r2SCAN+rVV10 run on CuAl3PN5(011) slab (C222_1, #20) finished: ionization energy = 4.5 eV
r2SCAN meta-GGA run on NiAs-type PtSn (P63/mmc) finished: net magnetic moment = 0.0 μB/atom
r2SCAN meta-GGA run on Pt-Au-Al compound Pt2AuAl (P4/mbm, #127) finished: net magnetic moment = 0.0 μB/atom
r2SCAN+rVV10 run on magnesium palladium antimonide Mg4Pd5Sb4 (P-43m, #215) finished: net magnetic moment = 0.0 μB/atom
r2SCAN+rVV10 run on MoSi7Se8S7Cl(100) slab (P1, #1) finished: surface energy = 0.1 J/m2
HSE06, as a correction to r2SCAN run on yttrium magnesium zirconium oxide Y2MgZrO6 (P2_1/c, #14), (11-2) face, against: GaAs (remark: about 0.5 eV less on a face of like energy) finished: ionisation energy by HSE06 = 7.78 eV, electron affinity by HSE06 = 1.54 eV
rev-vdW-DF2 run on IrSiSe3 (R-3) finished: formation energy = -0.3 eV/atom
r2SCAN meta-GGA run on holmium zirconium osmium silicide Ho2ZrOs2Si3 (Cmcm, #63) finished: bulk modulus = 142 GPa
r2SCAN meta-GGA run on Mn-Ir-Au-Al compound Mn4Ir5Au3Al2 (P4mm, #99) finished: theoretical band gap = 0.0 eV
r2SCAN meta-GGA run on copper oxide Cu15O8 (R-3m, #166) finished: bulk modulus = 80 GPa
r2SCAN+rVV10 run on Pb2InTe2Br (Cmcm, #63) finished: shear modulus = 12 GPa, Young's modulus = 30 GPa
r2SCAN meta-GGA run on Ti4O (Pmmm), (111) surface finished: surface energy = 2.3 J/m2
r2SCAN meta-GGA run on CoSeS(201) slab (P2_13, #198) finished: work function = 5.2 eV
r2SCAN meta-GGA run on ordered Sn0.25Ge0.75O2 (Cmmm, #65) finished: shear modulus = 131 GPa, Young's modulus = 331 GPa
r2SCAN meta-GGA run on nickel platinum silicide NiPt3Si4 (Pmn2_1, #31), H_i center (remark: in a cell of 16 atoms) finished: binding energy of one added H atom = -1.19 eV, volume that one added H atom takes up = 5.6 Å³
r2SCAN+rVV10 run on cesium platinum telluride CsPt6Te2 (Fmmm, #69) finished: bulk modulus = 60 GPa
HSE06 hybrid DFT run on calcium iron oxide Ca2Fe2O5 (Ima2, #46) finished: theoretical band gap = 3.2 eV
r2SCAN meta-GGA run on SrCa2SnTe4 (Cm) finished: formation energy = -1.5 eV/atom
r2SCAN meta-GGA run on Ti2Os3Ge (P-3m1), (10-12) surface finished: surface energy = 2.8 J/m2
r2SCAN+U run on CaPbFeGaO5 (P2_12_12_1, #19) finished: shear modulus = 56 GPa, Young's modulus = 144 GPa
r2SCAN meta-GGA run on Nb6AsSeS6 (P-6, #174), He_i center finished: binding energy of one added He atom = -0.01 eV, volume that one added He atom takes up = 0.4 Å³, change of the cell's net moment with one He atom added = 0.00 μB
r2SCAN meta-GGA run on TlAsF6 (R-3, #148) finished: net magnetic moment = 0.0 μB/atom
the study of doping limits (r2SCAN+rVV10, against HSE06's band edges) run on sodium magnesium gallium telluride NaMg2GaTe4 (Pc, #7) finished: p-type doping limit above the valence-band top = 0.97 eV, n-type doping limit below the conduction-band bottom = 0.84 eV, lower doping limit = 0.84 eV
r2SCAN meta-GGA run on La-Ni-Al compound La4NiAl (F-43m, #216) finished: largest atomic moment = 0.26 μB, magnetisation = 0.06 T, size of the spin polarisation at Fermi level = 6 %, lead of parallel spins over the best other order = 6.6 meV per magnetic atom
r2SCAN+rVV10 run on GdBi5Ge6Te15(10-12) slab (P31m, #157) (remark: perhaps lowered by a distortion) finished: surface energy = 0.4 J/m2
r2SCAN+rVV10 run on RbGe4Nb16Te16 (C2/m) finished: net magnetic moment = 0.0 μB/atom
r2SCAN meta-GGA run on ZnSiAs2 (P-42c) finished: energy above competing phases = 24 meV/atom
r2SCAN+rVV10 run on AlGe2As (P222_1, #17) finished: volume = 23 Å³/atom
r2SCAN meta-GGA run on potassium iron cobalt arsenide K3Fe2Co10As36 (P1, #1) finished: bulk modulus = 119 GPa
r2SCAN+rVV10 run on zinc indium sulfide ZnIn3S4 (P3m1, #156) finished: formation energy = -0.6 eV/atom
r2SCAN+rVV10 run on Ni2SbTe2 (P6_3/mmc, #194) finished: barrier to sliding = 5.18 meV/Å², barrier to sliding, at the harder gap if there are two = 5.18 meV/Å²
r2SCAN meta-GGA run on Mn-Fe-Co compound Mn4FeCo3 (Immm, #71) finished: formation energy = -0.2 eV/atom